First-principles data

With r2SCAN+rVV10, we obtain for MeOH adsorbed on GaN(0001), with three F for every four top Ga atoms (adsorbed as the whole molecule, 0.95 per square nanometre) (remark: the slab has an unscreened polarization field; a bond of the surface opens) a deformation energy of the surface of 0.74 eV, an adsorbate distortion energy of 0.11 eV, an interaction energy between the distorted adsorbate and distorted surface of -2.83 eV, a ΔE_c,nl on adsorption (nonlocal dispersion term) of -0.18 eV, an adsorption-induced change in zero-point energy of 0.09 eV and a largest harmonic wavenumber of the adsorbed species of 3202 cm-1. With r2SCAN+rVV10, we obtain for ClF3 adsorbate on a fluorinated anatase TiO2(101) slab with 5.2 nm⁻² terminal F and 5.2 nm⁻² bridging F (adsorbed as the whole molecule, 0.86 per square nanometre) a deformation energy of the surface of 0.03 eV, an adsorbate distortion energy of 0.01 eV, an interaction energy between the distorted adsorbate and distorted surface of -0.38 eV, a ΔE_c,nl on adsorption (nonlocal dispersion term) of -0.18 eV, an adsorption-induced change in zero-point energy of 0.02 eV and a largest harmonic wavenumber of the adsorbed species of 745 cm-1. Calculations on BCl3 on the clean (11-20) surface of 4H-polytype SiC (adsorbed as the whole molecule, 0.93 per square nanometre) with r2SCAN+rVV10 (remark: at best metastable, as a reacted form is lower in r2SCAN+rVV10) yield a deformation energy of the surface of 0.63 eV, an adsorbate distortion energy of 2.91 eV, an interaction energy between the distorted adsorbate and distorted surface of -6.74 eV, a ΔE_c,nl on adsorption (nonlocal dispersion term) of -0.43 eV, an adsorption-induced change in zero-point energy of 0.03 eV and a largest harmonic wavenumber of the adsorbed species of 999 cm-1. With r2SCAN+rVV10, we obtain for Ti(OiPr)4 adsorbed on fluorinated bixbyite Y2O3(111), with 3.1 bridging F per nm² (coverage 0.52 per nm², intact) a deformation energy of the surface of 0.42 eV, an adsorbate distortion energy of 1.05 eV, an interaction energy between the distorted adsorbate and distorted surface of -4.77 eV and a ΔE_c,nl on adsorption (nonlocal dispersion term) of -1.01 eV. Calculations on dicobalt hexacarbonyl tert-butylacetylene adsorbed on bare Cu(111) (coverage 0.67 per nm², intact) with r2SCAN+rVV10 (remark: partly dissociated, with a bond stretched by over 18%) yield a deformation energy of the surface of 0.23 eV. Calculations on PH3(ads) on freestanding ML-MoSe2 (adsorbed as the whole molecule, 0.66 per square nanometre) with r2SCAN+rVV10 yield a deformation energy of the surface of 0.00 eV, an adsorbate distortion energy of 0.00 eV, an interaction energy between the distorted adsorbate and distorted surface of -0.18 eV, a ΔE_c,nl on adsorption (nonlocal dispersion term) of -0.12 eV, an adsorption-induced change in zero-point energy of 0.02 eV and a largest harmonic wavenumber of the adsorbed species of 2401 cm-1. Calculations on acetic acid adsorbed on fluorinated hexagonal La2O3(0001), with 15.0 F per nm² (adsorbed as the whole molecule, 0.83 per square nanometre) with r2SCAN+rVV10 (remark: one of several forms of this termination; the surface is metastable, as it has a lower form) yield a deformation energy of the surface of 0.17 eV, an adsorbate distortion energy of 0.09 eV, an interaction energy between the distorted adsorbate and distorted surface of -1.39 eV and a ΔE_c,nl on adsorption (nonlocal dispersion term) of -0.16 eV. With r2SCAN+rVV10, we obtain for PH3 on alpha-Al2O3(0001) bearing 5.1 singly coordinated OH and 5.1 bridging OH per nm² (adsorbed as the whole molecule, 0.73 per square nanometre) a deformation energy of the surface of 0.15 eV, an adsorbate distortion energy of 0.02 eV, an interaction energy between the distorted adsorbate and distorted surface of -0.59 eV, a ΔE_c,nl on adsorption (nonlocal dispersion term) of -0.19 eV, an adsorption-induced change in zero-point energy of 0.08 eV and a largest harmonic wavenumber of the adsorbed species of 2444 cm-1. Calculations on CHF3 on the clean Ti-terminated TiN(111) surface (adsorbed as the whole molecule, 1.08 per square nanometre) with r2SCAN+rVV10 (remark: the slab's magnetism is unchecked; the slab's magnetism is probably much exaggerated) yield a deformation energy of the surface of 0.03 eV, an adsorbate distortion energy of 0.05 eV, an interaction energy between the distorted adsorbate and distorted surface of -0.34 eV, a ΔE_c,nl on adsorption (nonlocal dispersion term) of -0.17 eV, an adsorption-induced change in zero-point energy of 0.01 eV and a largest harmonic wavenumber of the adsorbed species of 3080 cm-1. Calculations on CF2 on the GaAs(100) 2×2 reconstruction, As-dimer terminated, one H per dimer (adsorbed as the whole molecule, 0.78 per square nanometre) with r2SCAN+rVV10 (remark: at best metastable, as a reacted form is lower in r2SCAN+rVV10; a bond of the surface opens) yield a deformation energy of the surface of 1.53 eV, an adsorbate distortion energy of 0.27 eV, an interaction energy between the distorted adsorbate and distorted surface of -3.20 eV, a ΔE_c,nl on adsorption (nonlocal dispersion term) of -0.19 eV, an adsorption-induced change in zero-point energy of 0.08 eV and a largest harmonic wavenumber of the adsorbed species of 1000 cm-1. Calculations on C2H6 adsorbed on α-cristobalite SiO2(101) with 4.9 F per nm² (coverage 0.61 per nm², intact) with r2SCAN+rVV10 yield a deformation energy of the surface of 0.00 eV, an adsorbate distortion energy of 0.00 eV, an interaction energy between the distorted adsorbate and distorted surface of -0.24 eV and a ΔE_c,nl on adsorption (nonlocal dispersion term) of -0.15 eV.